We ran DFT (LDA) on the (11-20) VBGe2 surface in P3m1, #156 (thickness t = 5.4 Å) and found that its work function is 4.5 eV.

When Mg8SnSi2Ge in I4/mmm is calculated with MACE-MPA-0 (machine-learned potential), the transverse speed of sound in a polycrystal is 3.309 km/s and the elastic Debye temperature is 387.2 K.